DFT results

[ωB97M-V/SMD//B3LYP-D4] aqueous cleavage of the Si-Si bond of Si(OH)-Si at a corner of a ten-atom cage cut from silicon and capped with H, as on a (111) face (a cluster model of silicon) by water (helped by H3PO4), microsolvated by 3 extra waters, 1 mol/L etchant, associative route (remark: this method missed its lab check; no saddle was found, so a constrained structure stands in for it; in ωB97M-V/SMD it lies below a neighboring minimum, so is no barrier from that side): Gibbs energy of the second transition state relative to the separated reactants (Si-Si breaks, 25 °C) = 97.8 kJ/mol
[LC-ωPBE-D3(BJ)/SMD//B3LYP-D4] the aqueous cleavage of the Si-Si bond of SiH2-Si on an edge of a ten-atom cage cut from silicon and capped with H, as on a (100) face (a cluster model of silicon) by HF2⁻ with NH4⁺, 3 further explicit waters, etchant at 1 mol/L, its parts already together, associative path (remark: this method missed its lab check; no saddle was found, so a constrained structure stands in for it): Gibbs energy of the second transition state relative to the separated reactants (Si-Si breaks, 25 °C) = 128.9 kJ/mol